First-principles data

compound & space group & system & method & result \\
\hline
NaP2BiSe6 & No. 4 & (001) biaxial strain, ε = -1% & PBE & longest distance from Bi to its first shell of neighbours 3.159 Å; strain normal to the (001) plane 0.987 % \\
Li3Al2Bi2 & C2/m & -1% biaxial strain in the (010) plane & PBEsol & longest distance from Bi to its first shell of neighbours 2.968 Å; strain normal to the (010) plane 0.468 % \\
monoclinic TaBiBa2O6 & - & (001) biaxial strain, ε = +1% & PBEsol & longest distance from Bi to its first shell of neighbours 2.351 Å; strain normal to the (001) plane -0.976 % \\
Bi2Sb2Se3Te3 & No. 8 & (001) biaxial strain, ε = -1.5% & PBE+D3(BJ) & longest distance from Bi to its first shell of neighbours 3.185 Å; strain normal to the (001) plane 1.442 % \\
In3GaSbBi3 & No. 25 & ε_[100] = -1%, uniaxial & PBEsol & longest distance from Bi to its first shell of neighbours 3.132 Å; mean transverse strain 0.447 % \\
BiSb & P21/m & -3% uniaxial strain along [001] & PBE & longest distance from Bi to its first shell of neighbours 3.515 Å; mean transverse strain 0.529 % \\
Bi4AsO4I & No. 12 & ε_[001] = +1.5%, uniaxial & r²SCAN & longest distance from Bi to its first shell of neighbours 2.457 Å; mean transverse strain -0.298 % \\
Ti2BiNaO6 & No. 12 & (100) biaxial strain, ε = -1% & r²SCAN & longest distance from Bi to its first shell of neighbours 2.363 Å; strain normal to the (100) plane 0.864 % \\